{"compound": "Sn2P2S6", "space_group": "#12", "method": "r2SCAN+rVV10", "mass density [g/cc]": 3.26, "formation energy ΔEcp relative to the most competing phases [meV/atom]": 44, "atomization energy per atom [eV atom⁻¹]": 3.63, "experiment": "Sn2P2S6 (monoclinic, first modification): density 3.54 g/cm³"}
{"compound": "ramsdellite TiO2", "method": "DFT (PBE)", "mass density [g/cc]": 3.76, "formation energy ΔEcp relative to the most competing phases [meV/atom]": 59, "atomization energy per atom [eV atom⁻¹]": 6.84, "experiment": "density 3.87 g/cm³ (TiO2-R (ramsdellite)); TiO2 (tetragonal): cohesive energy 1905 kJ/mol (atomization energy at 0 K)"}
{"compound": "NaLaTiReO6", "space_group": "#4", "method": "DFT (r2SCAN)", "mass density [g/cc]": 6.85, "formation energy ΔEcp relative to the most competing phases [meV/atom]": 39, "atomization energy per atom [eV atom⁻¹]": 6.20}
{"compound": "Y4Cu7Be2Si7", "space_group": "#99", "method": "DFT (PBE)", "mass density [g/cc]": 5.45, "formation energy ΔEcp relative to the most competing phases [meV/atom]": 37, "atomization energy per atom [eV atom⁻¹]": 4.57, "electronic density of states at the Fermi level N(EF) [per eV per atom]": 0.30}
{"compound": "AlSbO4", "space_group": "#109", "method": "r2SCAN+rVV10", "mass density [g/cc]": 5.80, "formation energy ΔEcp relative to the most competing phases [meV/atom]": -110, "atomization energy per atom [eV atom⁻¹]": 5.37}
{"compound": "CsCrBi2Sb", "space_group": "#6", "method": "DFT (r2SCAN)", "mass density [g/cc]": 6.33, "formation energy ΔEcp relative to the most competing phases [meV/atom]": 101, "atomization energy per atom [eV atom⁻¹]": 2.43, "electronic density of states at the Fermi level N(EF) [per eV per atom]": 0.49}
{"compound": "Sr2U2O7", "space_group": "#6", "method": "r2SCAN+U", "mass density [g/cc]": 7.26, "formation energy ΔEcp relative to the most competing phases [meV/atom]": 35}
{"compound": "CrSbO4", "space_group": "Cmmm", "method": "r2SCAN+U+rVV10", "mass density [g/cc]": 6.14, "formation energy ΔEcp relative to the most competing phases [meV/atom]": 9}
{"compound": "CuCo2O4", "space_group": "#141", "method": "DFT (r2SCAN)", "mass density [g/cc]": 6.35, "formation energy ΔEcp relative to the most competing phases [meV/atom]": -8, "atomization energy per atom [eV atom⁻¹]": 4.72}
{"compound": "MnNiCuSi", "space_group": "F-43m", "method": "DFT (r2SCAN)", "mass density [g/cc]": 7.24, "formation energy ΔEcp relative to the most competing phases [meV/atom]": 136, "atomization energy per atom [eV atom⁻¹]": 4.37, "electronic density of states at the Fermi level N(EF) [per eV per atom]": 0.32}
{"compound": "Ba7Hf2O11", "space_group": "#139", "method": "DFT (r2SCAN)", "mass density [g/cc]": 6.76, "formation energy ΔEcp relative to the most competing phases [meV/atom]": 15, "atomization energy per atom [eV atom⁻¹]": 6.12}
{"compound": "GaIrSe2", "space_group": "Pmc21", "system": "no spin", "method": "r2SCAN+rVV10", "mass density [g/cc]": 8.89, "atomization energy per atom [eV atom⁻¹]": 4.44, "electronic density of states at the Fermi level N(EF) [per eV per atom]": 0.303}
{"compound": "KTi4C3O2", "space_group": "#166", "method": "DFT (r2SCAN)", "mass density [g/cc]": 4.51, "formation energy ΔEcp relative to the most competing phases [meV/atom]": 19, "atomization energy per atom [eV atom⁻¹]": 6.48, "electronic density of states at the Fermi level N(EF) [per eV per atom]": 0.11}
{"compound": "orthorhombic LaFeO3", "method": "PBE+U", "mass density [g/cc]": 6.43, "experiment": "density 6.705 g/cm³ (orthorhombic perovskite, Pbnm, powder, XRD Rietveld refinement)"}
{"compound": "Sc3Ni3As2P", "space_group": "#189", "method": "DFT (PBE)", "mass density [g/cc]": 6.06, "formation energy ΔEcp relative to the most competing phases [meV/atom]": 44, "atomization energy per atom [eV atom⁻¹]": 5.05, "electronic density of states at the Fermi level N(EF) [per eV per atom]": 0.37}
{"compound": "MnFeCo2", "space_group": "Fm-3m", "method": "DFT (PBE)", "mass density [g/cc]": 8.14, "atomization energy per atom [eV atom⁻¹]": 4.76, "electronic density of states at the Fermi level N(EF) [per eV per atom]": 0.49}